DFT results

- electron-induced cleavage of a free V(SiH3)Cl3 molecule into neutral VCl3, the SiH3⁺ fragment ion and 2 outgoing electrons: CCSD(T)//ωB97X-D3(BJ) (remark: not checked against measurements; some of this molecule's thresholds have a large triples correction) thermochemical threshold energy at 0 K 9.65 eV
- amorphous In-Ga-Zn oxide (In:Ga:Zn = 10:1:1), In atom (neighbours O at 2.15, 2.18, 2.20, 2.20, 2.28 and 2.32 Å; nearest metal In at 3.18 Å; 3.63 Å from the defect) at interstitial H (charge +1; as a hydroxyl; nearest metals In at 2.5 Å, In at 2.6 Å, In at 2.6 Å, In at 2.9 Å and In at 3.1 Å): r2SCAN ΔSCF (remark: not checked against measurements; a learned potential made the glass; without the cell's charged background, about 0.2 eV higher per unit of positive charge) core-level In 3d binding-energy shift (relative to its element's mean in the defect-free film) -0.09 eV
- amorphous oxide with a metal composition of In:Ga:Zn = 3:2:1, O atom (bonded to 3 In; 3.15 Å from the defect) at an O vacancy holding one H (charge +1; as H on metal; the missing O was bonded to 2 In, 1 Ga and 1 Zn; nearest metals Ga at 1.9 Å, Zn at 2.5 Å, In at 2.7 Å, In at 3.1 Å and In at 3.6 Å): LAK on r2SCAN geometries (remark: such values missed their lab check; a learned potential made the glass) quadrupole coupling C_Q of ¹⁷O 5.13 MHz
- short-circuited IrAl(001)/wz-Al0.67Sc0.33N(0001)/IrAl(001) heterostructure with each electrode terminated by its Ir plane, 8 cation planes thick, ordered alloy with zigzag chains of the rarer cation, CsCl-type IrAl strained to fit the film, abrupt single-domain model, at the interface that the polarization points away from: r2SCAN+rVV10 (remark: not checked against measurements; the electrode is strained by up to 5.7%) distance from the film's outermost cations to the electrode's first plane 2.46 Å, buckling of the electrode's first plane 0.21 Å, Bader charge of the nearer half of the electrode 1.39 e/nm², mean Bader charge of the film's outermost N -1.87 e, greatest height of the film's N beyond its outermost cations 0.73 Å